Calculated properties

- a-SiO_x with x = 1.5 (simulation cell: Si₄₄O₆₆), reaction Si-Si + HCl → Si-Cl + H-Si of one molecule with one Si-Si bond, at one 2.37 Å bond picked as typical, with the attacked Si bonded to 3 O and 1 Si, and the leaving Si to 2 O and 2 Si at angles of 99°, 109° and 117° to the bond, in the product: r2SCAN+rVV10 (remark: the glass is a bond-switching model) QTAIM charge of the attacked Si center 3.18 e, leaving Si Bader charge 2.44 e, partial charge (Bader) on the molecule's Cl -0.75 e, Bader charge on the transferred H atom -0.66 e
- organosilicate glass (SiCOH) with CH2 as a quarter of its bridges (modelled as Si32C16O48H32), reaction Si-O + CH3OH → Si-OCH3 + H-O of one molecule with one Si-O bond, at one 1.62 Å bond picked as typical, with the attacked Si bonded to 3 O and 1 C, and the leaving O to 2 Si at an angle of 133° to the bond, before the molecule comes: r2SCAN+rVV10 (remark: the glass is a bond-switching model) QTAIM charge of the attacked Si center 3.15 e, leaving O Bader charge -1.64 e
- carbon-doped oxide (SiCOH) with one CH3 for every three Si (amorphous Si₃₀C₁₀O₅₅H₃₀ model), reaction Si-O + HBr → Si-Br + H-O of one molecule with one Si-O bond, at one 1.63 Å bond picked for a low product, with the attacked Si bonded to 3 O and 1 C, and the leaving O to 2 Si at an angle of 151° to the bond, before the molecule comes: r2SCAN+rVV10 (remark: the glass is a bond-switching model) QTAIM charge of the attacked Si center 3.15 e, leaving O Bader charge -1.65 e
- amorphous phase of Hf₂Si₂O₅N₂, reaction Si-N + HBr → Si-Br + H-N of one molecule with one Si-N bond, at one 1.69 Å bond picked for a low transition state, with the attacked Si bonded to 3 O and 1 N, and the leaving N to 1 Si and 3 Hf at angles of 95°, 97° and 138° to the bond, in the product: r2SCAN+rVV10 (remark: a learned potential made the glass; the molecule splits at another bond first; the attacked bond doesn't fully break) QTAIM charge of the attacked Si center 3.12 e, leaving N Bader charge -1.82 e, partial charge (Bader) on the molecule's Br -0.69 e, Bader charge on the transferred H atom 0.43 e
- phosphorus-doped oxide (PSG) with 1 P per 8 Si (Si₃₂P₄O₇₄ cell), reaction Si-O + H2S → Si-SH + H-O of one molecule with one Si-O bond, at one 1.62 Å bond picked as typical, with the attacked Si bonded to 4 O, and the leaving O to 2 Si at an angle of 141° to the bond, with the molecule beside it, before it reacts: r2SCAN+rVV10 (remark: the glass is a bond-switching model) QTAIM charge of the attacked Si center 3.27 e, leaving O Bader charge -1.63 e, partial charge (Bader) on the molecule's S 0.05 e, Bader charge on the transferred H atom -0.05 e
- amorphous phase of Zn₂SiO₄, reaction Si-O + NH3 → Si-NH2 + H-O of one molecule with one Si-O bond, at one 1.61 Å bond picked as typical, with the attacked Si bonded to 4 O, and the leaving O to 1 Si and 2 Zn at angles of 108° and 143° to the bond, before the molecule comes: r2SCAN+rVV10 (remark: a learned potential made the glass) QTAIM charge of the attacked Si center 3.22 e, leaving O Bader charge -1.48 e
- a-SiOCN containing 11 at.% H (Si₄₀O₄₀N₁₈C₁₀H₁₄ cell), reaction Si-O + CH3OH → Si-OCH3 + H-O of one molecule with one Si-O bond, at one 1.62 Å bond picked as typical, with the attacked Si bonded to 2 O and 2 N, and the leaving O to 2 Si at an angle of 130° to the bond, before the molecule comes: r2SCAN+rVV10 (remark: the glass is a bond-switching model) QTAIM charge of the attacked Si center 3.17 e, leaving O Bader charge -1.63 e
- hydrogenated amorphous silicon carbide (SiC:H) with 42% H (modelled as Si40C44H60), reaction Si-H + CH3OH → Si-OCH3 + H2 of one molecule with one Si-H bond, at one 1.49 Å bond picked as typical, with the attacked Si bonded to 1 H and 3 C, and the leaving H to 1 Si, before the molecule comes: r2SCAN+rVV10 (remark: the glass is a bond-switching model) QTAIM charge of the attacked Si center 2.76 e, leaving H Bader charge -0.67 e